Compound & Case & Functional & Remark & Lowest segregation energy relative to an interstitial site in bulk MoSi₂ (negative = favored) [eV] \\
\hline
interstitial B at the coincidence interface of tetragonal MoSi2(110) with TiN(001) & 1 solute per 1.06 nm², 6:12 surface unit cell match, twist angle 1.7°, TiN strain 2.7% and -3.8% & RPBE & not checked against measurements; an idealized interface, with no sites tried inside the TiN & -2.47 \\
interstitial B at the metastable form of the coincidence interface of tetragonal MoSi2(110) with O-terminated α-quartz SiO2(0001) & one solute atom per 1.59 nm², matched at 9:7 surface cells, rotated by 19°, SiO2 strained by 4.4% and 4% & PBEsol & not checked against measurements; an idealized interface, with no sites tried inside the SiO2; the partner has distorted; the clean interface may be only metastable & -2.05 \\